First-principles data

The etch step (*N)2(*NH)SiF + HF(g) + H2O(g) → (*N)(*NH)SiF2 + *NH + H2O(g) (HF breaking the Si-N back bond (to *N), with H2O as the proton's relay) on β-Si3N4(0001) with 6.0 F and 6.0 NH per nm² (1.50 nm² cell) was studied in HSE06-D3(BJ)//r2SCAN+rVV10 with a ωB97M-V cluster correction (remark: not checked against measurements), where its pre-reaction coadsorption energy of the two molecules (negative values indicate binding) equals -0.88 eV, its E(separated products) − E(separated reactants) equals 0.13 eV and its reaction energy ΔEr (free reactants to adsorbed products, desorption excluded) equals -0.27 eV. Ca on Ga's site next to In on Ga's site in beta-Ga2O3 in C2/m (charge 0, spin 1/2, on the Ga site with 6 O at a mean 2.00 Å and the Ga site with 6 O at a mean 2.00 Å, about C1 symmetry, nucleus: O with 2 Ga at 1.90 to 2.06 Å and 1 Ca at 2.32 Å, with the most spin) was studied in DD-PBE0 on HSE06 geometries, where its isotropic hyperfine interaction with the oxygen-17 nucleus equals -56.2 MHz, its anisotropic ¹⁷O hyperfine coupling constant b (A∥ = a + 2b) equals -128 MHz, its ¹⁷O NQCC equals -14.4 MHz and its Voronoi spin population of the atom equals 0.863 electrons. A struck Ga lattice atom in GaInAs2 (CuAu-ordered zinc blende, PKA bonded to 4 As, 144-atom supercell, 0 K, recoil along [0.33 -1 -0.5], 25° from the nearest bond direction, impact parameter 1.0 Å to the As atom 2.3 Å ahead, single trajectory at E_PKA = 24.8 eV) was studied in r2SCAN molecular dynamics, where its residual As vacancy count equals 1, its residual Ga vacancy count equals 0.00, its residual In vacancy count equals 0.00, its final N_int + N_off-site + N_antisite equals 3, its like-atom replacement count equals 1 and its final PKA distance d_final from its starting site equals 4.8 Å. Within r2SCAN+rVV10, the reaction O-H* + O-Al(acac)2* → (O)2Al(acac)* + Hacac (later ligand exchange; following O-H* + Al(acac)3 → O-Al(acac)2* + Hacac; the grafted Al is bonded to one O and two OH of the surface) on hydroxylated Al2O3(0001) of the α phase, with 15.3 bridging OH groups per nm² (cell area 1.37 nm²) is found to have a slab HOMO energy vs. vacuum before reaction of -5.13 eV, a vacuum-referenced LUMO level of the slab prior to the reaction of -1.91 eV, an out-of-plane dipole moment change per cell from the starting surface to the transition state (outward positive) of 0.18 e Å and a Hirshfeld charge on the reacting H atom in the transition state of 0.13 e. single Sc atom on free-standing monolayer 1H-WSe2 with a V_WSe6 vacancy complex (one W and its six Se neighbours missing) (transition state for permeation through the layer) was studied in r2SCAN+rVV10, where its distortion energy of the sheet equals 0.83 eV. A Sn-on-Hf substitution complexed with the Cu interstitial (Sn_Hf–Cu_i) in monoclinic HfO2 (charge 0, spin 1/2, about C1 symmetry, nucleus: Hf with 7 O at 2.02 to 2.26 Å, 3.91 Å from the atom with the most spin) was studied in DD-PBE0 on HSE06 geometries (remark: hardly checked against measurements for such a metal; this charge is never the stable one; the isotropic part lacks core polarization), where its ¹⁷⁷Hf Fermi contact hyperfine interaction equals 7.72 MHz and its axial part (A∥ − A_iso)/2 of the ¹⁷⁷Hf hyperfine tensor equals 0.89 MHz. An In-on-Zn substitution (In_Zn) in ZnMgO2 in Pmc2_1, No. 26 (ordered phase of the alloy) was studied in DD-RSH-CAM, where its shortest In–O bond length, q = +1 equals 2.03 Å and its off-centre displacement of the In atom at charge +1 equals 0.04 Å. Within r2SCAN+rVV10, the reaction B-O-H* + Ti(OMe)4 → B-O-Ti(OMe)3* + MeOH (next cycle's ligand exchange; following O-H* + BCl3 → O-BCl2* + HCl and then O-BCl2* + H2O → O-BCl(OH)* + HCl and then O-BCl(OH)* + H2O → O-B(OH)2* + HCl; the grafted B is bonded to one O of the surface) on (101) surface of α-cristobalite SiO2 with 4.9 Q³ silanols per nm² (cell area 1.63 nm²) is found to have a slab HOMO energy vs. vacuum before reaction of -8.05 eV, a vacuum-referenced LUMO level of the slab prior to the reaction of -1.42 eV and an out-of-plane dipole moment change per cell from the starting surface to the transition state (outward positive) of 0.21 e Å.